First-principles data

Crystal & Symmetry & Case & Theory & Result \\
\hline
Hf2N & P-3m1 & - & PBEsol & resistivity times mean free path, ρλ (in the basal plane) 11.09 10⁻¹⁶ Ω m²; resistivity times mean free path, ρλ (along c) 8.925 10⁻¹⁶ Ω m² \\
ZnPt2Rh & I-4m2 & - & r²SCAN & resistivity times mean free path, ρλ (in the basal plane) 7.885 10⁻¹⁶ Ω m²; resistivity times mean free path, ρλ (along c) 15.20 10⁻¹⁶ Ω m² \\
elemental ruthenium (Ru) & R-3m & - & PBEsol & resistivity times mean free path, ρλ (in the basal plane) 4.619 10⁻¹⁶ Ω m²; resistivity times mean free path, ρλ (along c) 8.935 10⁻¹⁶ Ω m² \\
InCuSc2 & P4/mmm & on the lattice of Sc2AuIn & r²SCAN & resistivity times mean free path, ρλ (in the basal plane) 12.82 10⁻¹⁶ Ω m²; resistivity times mean free path, ρλ (along c) 16.59 10⁻¹⁶ Ω m² \\
V2CAl & R-3m & - & r²SCAN & resistivity times mean free path, ρλ (in the basal plane) 9.049 10⁻¹⁶ Ω m²; resistivity times mean free path, ρλ (along c) 10.41 10⁻¹⁶ Ω m² \\
IrCaP & P-6m2 & - & PBEsol & resistivity times mean free path, ρλ (in the basal plane) 7.650 10⁻¹⁶ Ω m² \\
Ag4NiCa & P-6m2 & - & PBEsol & resistivity times mean free path, ρλ (in the basal plane) 15.21 10⁻¹⁶ Ω m²; resistivity times mean free path, ρλ (along c) 12.41 10⁻¹⁶ Ω m²; Poisson's ratio (Hill average) 0.329; longitudinal speed of sound in a polycrystal 4.249 km/s; transverse speed of sound in a polycrystal 2.144 km/s; elastic Debye temperature 269.5 K \\
InCuPd2 & I4/mmm & - & N12 & resistivity times mean free path, ρλ (in the basal plane) 13.96 10⁻¹⁶ Ω m²; resistivity times mean free path, ρλ (along c) 7.897 10⁻¹⁶ Ω m² \\
Zn2CuLa & R3m & on the lattice of LaPtZn2 & PBEsol & resistivity times mean free path, ρλ (in the basal plane) 12.84 10⁻¹⁶ Ω m²; resistivity times mean free path, ρλ (along c) 22.71 10⁻¹⁶ Ω m² \\
TiNbMoGa & P4mm & - & r²SCAN & resistivity times mean free path, ρλ (in the basal plane) 25.50 10⁻¹⁶ Ω m²; resistivity times mean free path, ρλ (along c) 19.57 10⁻¹⁶ Ω m² \\
body-centered tetragonal indium metal & - & - & PBEsol+D3(BJ) & resistivity times mean free path, ρλ (in the basal plane) 6.913 10⁻¹⁶ Ω m²; resistivity times mean free path, ρλ (along c) 6.365 10⁻¹⁶ Ω m² \\
BaIn2Sb & P4mm & - & r²SCAN & resistivity times mean free path, ρλ (in the basal plane) 28.84 10⁻¹⁶ Ω m²; resistivity times mean free path, ρλ (along c) 391.9 10⁻¹⁶ Ω m² \\